| Compound | Symmetry | System | Functional | Remark | Result |
|---|---|---|---|---|---|
| (010)-oriented Ba₃Ag₅ surface | Cmcm, orthorhombic | 11.6-Å-thick slab | GGA-PBEsol | - | work function Φ 2.2 eV |
| (110)-oriented half-Heusler MgCuSb surface | - | 4.4-Å-thick slab | r²SCAN | - | mean distance to the closest neighbouring atom 2.546 Å; slab thickness between the outermost nuclei 2.248 Å; minimum interatomic distance 2.511 Å |
| wolframite-type MgWO4 | P2/c | Bi substituting for W, 1 in 8 | GGA-PBEsol | doubtful: two programs disagree under PBEsol | energy of substitution 8.0 eV |
| Mg2SeTe | R-3m | - | LDA | - | Debye temperature from elastic constants 346.6 K |
| (010)-oriented Al₅NAs₄ surface | Cm, monoclinic | 7.7-Å-thick slab | HSE06 | - | E_vac − E_VBM 5.8 eV |
| CsHg₂GaSe₄ | - | film, in (001) orientation,, slab thickness of about 9 Å, indexed in the ordered cell, Hg atoms nearest the surface replaced with Zn | r²SCAN | - | E_vac − E_VBM 5.9 eV |
| (010)-oriented ordered InP₀.₄Sb₀.₆ surface | Immm, orthorhombic | 5.8-Å-thick slab | LDA | doubtful: it includes the strain energy of another functional's geometry | surface energy γ 0.4 J m⁻² |
| TaTe₄ | C2/c, monoclinic | cobalt-on-tantalum substitution (Co_Ta), site fraction 1/6 | HSE06 | doubtful: it includes the strain energy of another functional's geometry | energy of substitution 1.5 eV |
| (010)-oriented Ag₂HgGeS₃Te surface | Cm, monoclinic | 8.0-Å-thick slab | GGA-PBEsol | - | E_vac − E_VBM 5.8 eV |
| MgCd4BeS3Te3 | Cm | - | r²SCAN | - | hole eff. mass (directional harmonic avg.) 0.613 m_e; median photon energy of the optical transitions 5.392 eV; excess enthalpy over a mechanical mixture of Cm Cd₅BeS₃Te₃ and Cm Mg₅BeS₃Te₃ 1.376 meV per atom |
| (101)-oriented Ca₅Mg₄Y surface | P4/mmm, tetragonal | 7.6-Å-thick slab | r²SCAN | - | average DOS within approximately ±0.2 eV of the Fermi level 1.162 states/eV per atom |
| RbCuCl3 | I4/mmm | - | LDA | - | calculated largest energy gap near the Fermi level 2.528 eV; calculated highest occupied to lowest unoccupied eigenvalue gap 0.000 eV |
| Ge3Sb2Se2Te4 | Cm | neutral Ge vacancy (site 1 of 3), 33-atom cell, from the pure elements | SG4 | doubtful: it includes the strain energy of another functional's geometry | formation energy E_f 0.8 eV |
| Sr2OPo | P4/nmm | (100) surface, 9.6 Å film | HISS | - | calculated Eg (direct) 2.132 eV |
| (100)-oriented Zr₂Pt₂Ga surface | C2/c, monoclinic | 13.3-Å-thick slab | GGA-PBEsol | - | average DOS within approximately ±0.2 eV of the Fermi level 0.783 states/eV per atom |
| (010)-oriented SnSi₆C surface | Cm, monoclinic | 3.6-Å-thick slab | HSEsol | - | calculated bandgap 0.9 eV |